We ran r2SCAN+rVV10 on NdOSe (space group Cmce) and found that its energy of formation is -2.79 eV per atom.
When CdGa₄As₄S (space group R3m) is calculated with r2SCAN meta-GGA, the energy of formation is -0.52 eV per atom.
We ran r2SCAN meta-GGA on Cs₆KPt (space group C2/c) and found that its energy of formation is -0.04 eV per atom.
When Li₂GaAlS₄ (space group I4̄) is calculated with HSE06 hybrid DFT, the energy of formation is -1.29 eV per atom.